DFT results

MS1 run on PdZrMoSe6 [Cm, #8], atomically thin sheet, 1 layer finished: N(E) within ~0.2 eV of EF = 0.285 states/eV per atom
rev-vdW-DF2 run on ZrSe2I2 [P-1] (remark: doubtful) finished: electron effective mass m* = 1.45 m_e